Computed values

Crystal	System	Theory	Remark	Result
SiH3(NEt2) adsorbed on bare Si(100), with buckled dimers (p(2×2))	intact molecule, surface coverage 0.85 nm^-2	ωB97M-V//r2SCAN+rVV10	the same calculation in r2SCAN+rVV10 missed its lab check; at best metastable, as a reacted form is lower in r2SCAN+rVV10	E_ads (negative for stable adsorption) -1.87 eV
substitutional Se on the W site of freestanding single-layer Janus WSSe (2H phase)	-	r2SCAN+rVV10 + spin-orbit coupling	an unsure charge correction; such values missed their lab check	(2-/-) level relative to the valence band maximum 2.15 eV; (2-/-) level's depth below the conduction band minimum -0.57 eV; defect level ε(-1/-2) with respect to the vacuum level -3.28 eV
a shorted capacitor of wurtzite Al0.67Sc0.33N (0001) between Al-ended IrAl(001) electrodes	8 cation planes thick, ordered alloy with zigzag chains of the rarer cation, CsCl-type IrAl strained to fit the film, abrupt single-domain model	PBEsol with a finer k-mesh on r2SCAN+rVV10 geometries	the same calculation in HSE06 missed its lab check; the electrode is strained by up to 5.7%; a band edge may be pinned at the Fermi level	Φn (P pointing away from the interface) 0.19 eV; n-type Schottky barrier with polarisation pointing towards the interface 1.29 eV; φBp at the interface where P points from the electrode into the film 2.76 eV; hole barrier height for polarization directed toward the interface 1.66 eV
amorphous SiO2 with 4.1 OH per nm², carrying the product of O-H* + RuCp2 → O-Ru(C5H5)* + CpH	reaction Ru(C5H5)* + H2 → RuH* + CpH, 1.45 nm² cell, gas at 10 Pa	transition-state theory on optB88-vdW//r2SCAN+rVV10	not checked against measurements; one patch of a glass that a learned potential made; the precursor's own reaction is doubtful; the slab has a lower form	kB T² d ln k_des/dT for the gaseous product at 250 °C 3.90 eV; common logarithm of k_des in s⁻¹ for the volatile product at 250 °C -18.9
non-crystalline In–Ga–Zn oxide with [In]:[Ga]:[Zn] = 1:3:6	Ga atom (bonded to 4 O at 1.82 to 1.86 Å), pristine structure from quench run 2	HSE06 on r2SCAN geometries	such values missed their lab check; a learned potential made the glass	⁷¹Ga quadrupolar coupling constant C_Q 12.0 MHz
atomic H adsorbed on Si-terminated tetragonal MoSi2(112) precovered with 4.0 N(CH3)2 per nm²	1.24 nm² cell	rev-vdW-DF2	this method missed its lab check on clean surfaces	formation energy relative to H2(g) -0.35 eV; adsorption energy penalty vs. the clean surface (positive = weaker binding) 0.17 eV
amorphous InGaZnO4 cooled from the melt at 270 K/ps	O atom (of a hydroxyl; neighbours Ga at 1.92 Å (which has 4 O), Zn at 2.17 Å (4 O), In at 2.19 Å (6 O); H at 0.989 Å; 0.99 Å from the defect) at interstitial H (charge +1; as a hydroxyl; nearest metals Ga at 2.4 Å, Zn at 2.6 Å, Ga at 2.6 Å, In at 2.7 Å and In at 2.7 Å)	r2SCAN ΔSCF	a learned potential made the glass; without the cell's charged background, about 0.2 eV higher per unit of positive charge	O 1s core-level binding energy shift relative to the O average in the defect-free film 1.77 eV
cleavage of chlorine from surface-bound SiCl2OH, with SiClOH and Cl both staying adsorbed, on Mo3Si(110) terminated by silicon	-	optB88-vdW//rev-vdW-DF2	not checked against measurements	reaction energy at infinite separation of the adsorbed species 0.21 eV
amorphous In2O3	O atom (bonded to 3 In; 3.97 Å from the defect) at interstitial H (charge -1; as a hydroxyl; nearest metals In at 2.3 Å, In at 2.6 Å, In at 2.7 Å, In at 2.8 Å and In at 3.0 Å)	LAK on r2SCAN geometries	such values missed their lab check; a learned potential made the glass; it may ionize in a larger cell; metals trap two of the electrons, and in HSE06 such forms are almost never as stable as charge +1; includes a lasting rearrangement of the glass	C_Q(¹⁷O) 4.04 MHz
A-type lanthanum(III) oxide	H-N pair (H_i–N_O), charge 0, on the O site with 6 La at 2.73 Å, atom: O with 4 La at 2.33 to 2.44 Å, 4.8 Å from the defect	r2SCAN ΔSCF	such values missed their lab check	O 1s binding energy shift with respect to the corresponding site in the pristine bulk 0.08 eV; O 1s core-level binding energy shift relative to the average over O sites in the perfect crystal 0.21 eV; O 1s BE shift due to initial-state effects, relative to the same lattice site in the pristine bulk 0.06 eV; final-state term of the O 1s CLS (referenced to the equivalent site in the defect-free bulk) 0.02 eV
clean RuAl(110)	surface Ru atom (bonded to 6 Al and 4 Ru, and to N of the adsorbate; 0.2 Å above the adsorbate-free surface's top heavy atom) beside intact adsorbed SiMe3(NMe2), 1.00 nm⁻² coverage	r2SCAN ΔSCF on r2SCAN+rVV10 geometries	its lab check passed, but had no case like this	binding energy offset of the ruthenium 3d5/2 photoemission peak from the substrate's own peak 0.15 eV; initial-state contribution to the Ru 3d5/2 core-level shift relative to the substrate peak 0.28 eV; Ru 3d5/2 core-level shift from the substrate line (final-state part only) -0.13 eV
unsupported (110) nanosheet comprising 4 cationic layers of t-ZrO2 (P42/nmc)	reference cell for hkl: 3.6 × 3.6 × 5.2 Å, adsorbate loading per face: 2 H2O per 26 Å²	r2SCAN on r2SCAN+rVV10 geometries	the same calculation in r2SCAN+rVV10 missed its lab check	E_surf (mean of both faces, relative to the crystal and free H2O at 0 K) -0.26 J/m²
zinc-blende carborundum	C vacancy, global-minimum configuration found for each charge state	HSE06 hybrid DFT	not checked against measurements	elastic dipole P at charge +2, Fermi level at the valence band maximum, with Pij = P δij (positive for expansion of the host) -0.8 eV
initially unpassivated ruthenium (0001) surface with hydrogen adsorbed to an areal density of 4.0 atoms/nm²	surface unit cell of 0.76 nm²	r2SCAN+rVV10	-	number of back bonds broken in the simulation cell 0.0
amorphous In-Ga-Zn oxide (In:Ga:Zn = 5:1:6)	O atom (bonded to 2 In, 1 Ga and 1 Zn at 1.92 to 2.40 Å), defect-free, quenched sample 4	HSE06 on r2SCAN geometries	such values missed their lab check; a learned potential made the glass	C_Q(¹⁷O) -2.79 MHz
Hdmap adsorbed on Al/Ni-terminated NiAl(110)	Hdmap: 1-dimethylamino-2-propanol	rev-vdW-DF2	this method missed its lab check on binding energies	harmonic free energy of adsorption at 10 Pa and 200 °C 0.24 eV; harmonic free energy of adsorption at 10 Pa and 300 °C 0.51 eV; harmonic free energy of adsorption at 10 Pa and 400 °C 0.78 eV